Calculated properties

[ωB97M-V/SMD//B3LYP-D4] H3PO4-aided breaking of the Si-F bond of Si(OH)3-F by H2O under aqueous conditions, plus 3 explicit H2O, etchant conc. 1 M, proceeding associatively (remark: this method missed its lab check): G_rel of the 1st intermediate (adduct, T = 25 °C, referenced to separated reactants) = 39.5 kJ/mol, G(product complex) − G(separated reactants) at 25 °C = 34.2 kJ/mol
[GGA-PBEsol] C diffusion along the Σ7 (321)[-111] symmetric tilt grain boundary in fcc Au (remark: the same calculation in r2SCAN missed its lab check): sum of migration energy along [-111] and any defect formation energy = 0.70 eV, sum of migration energy along [1-45] and any defect formation energy = 0.78 eV, minimum activation energy over directions, referenced to bulk diffusion = 0.19 eV, minimum Qgb plus segregation energy, relative to lattice diffusion = -0.77 eV
[r²SCAN] GaP (F-43m) with C on 6.25% of the Ga sites (1.5×10²¹ cm⁻³), periodic array of neutral dopants, at the undoped r2SCAN lattice, no spin-orbit coupling (remark: not checked against measurements): dopant-induced VB edge shift (host-core reference) = -0.057 eV, Bloch spectral weight of the VB edge = 92 %, C-projected weight of the valence-band edge = 0.9 %
[ωB97M-V//r²SCAN+rVV10] Cl-terminated m-HfO2(-111) (9.2 Cl nm⁻²), reaction Hf* + 4 Cl* + 4 NH3(g) → Hf vacancy + Hf(NH2)4(g) + 4 HCl(g) at a top Hf atom (originally bonded to 4 O and 3 Cl), simulation cell with a 1.31 nm² cross-section parallel to the surface (remark: r2SCAN+rVV10 missed its lab check on which materials etch; includes the strain of a crowded layer; may include a rearrangement of the surface): overall reaction energy per atom removed = 5.85 eV
[LAK on r²SCAN geometries] amorphous Ga-Zn mixed oxide with a molar Ga-to-Zn ratio of 1:2, Zn atom (bonded to 3 O; to 4 O without the defect; 2.41 Å from the defect) at an O vacancy (charge +2; the missing O was bonded to 1 Ga and 2 Zn; nearest metals Zn at 2.4 Å, Ga at 2.4 Å, Zn at 3.0 Å, Zn at 3.2 Å and Zn at 3.5 Å) (remark: such values missed their lab check; a learned potential made the glass): C_Q(⁶⁷Zn) = 58.3 MHz
[PBEsol ΔSCF on r²SCAN+rVV10 geometries] clean monoclinic ZrO2(-111) slab, C atom (bonded to 3 H and O) of intact adsorbed SiMe3(OMe), adsorption density 0.75 nm⁻² (remark: its lab check passed, but had no case like this; at best metastable, as a reacted form is lower): binding energy Eb of the carbon 1s level with respect to the vacuum level of the surface without adsorbates (calibrated to one measured line) = 291.79 eV
[r²SCAN+rVV10] p(2×2) asymmetric-dimer phase of clean Si0.5Ge0.5(100), Ru atom (bonded to H and 6 C, and to 2 Si and Ge of the surface) of intact adsorbed Ru(EtCp)2, adsorption density 0.82 nm⁻² (remark: one random arrangement of the alloy; partly dissociated, with a bond stretched by over 18%): Ru-H bond distance = 1.82 Å, shortest Ru–C bond length = 2.18 Å, max. Ru-C bond distance = 2.33 Å, shortest adsorbate–surface Ru–Si distance = 2.45 Å, length of the longest bond from ruthenium to surface silicon = 2.60 Å, distance from adsorbate Ru to the bonded surface Ge atom = 2.46 Å
[r²SCAN] amorphous In-Zn mixed oxide with a molar In-to-Zn ratio of 1:2, Zn atom (bonded to 4 O; 3.72 Å from the defect) at interstitial H (charge -1; as H on metal; nearest metals Zn at 1.6 Å, Zn at 1.9 Å, In at 2.2 Å, Zn at 3.0 Å and In at 3.4 Å) (remark: such values missed their lab check; a learned potential made the glass; usually not the lowest form at this charge): C_Q(⁶⁷Zn) = 21.9 MHz, EFG tensor asymmetry = 0.87